Simulation summary

| compound | case | functional | remark | core-level Ru 3d5/2 binding energy (from the Fermi level, calibrated to one measured line) [eV] | core-level Ru 3d5/2 binding-energy shift (relative to the substrate's own line) [eV] |
|---|---|---|---|---|---|
| clean Ru(0001) | surface Ru atom (bonded to 9 Ru, and to C of the adsorbate; 0.2 Å above the adsorbate-free surface's top heavy atom) beside intact adsorbed 1,3-dimethylimidazol-2-ylidene, surface coverage 0.99 nm⁻² | PBEsol ΔSCF on r²SCAN+rVV10 geometries | its lab check passed, but had no case like this | 279.86 | -0.13 |